Computed values

When tetragonal Al2 Ir4 Mo1 W1 (No. 123) is calculated with r2SCAN, the volume is 14.2 Å³/atom. We ran PBEsol+DMFT on the (101) surface plane of tetragonal Rh1 W1 (No. 123) (4.5 Å film) and found that its largest lasting moment of a d shell in the paramagnet is 0.054 μB, its largest instantaneous moment of a d shell is 1.274 μB and its mass enhancement of the quasiparticles is 1.051.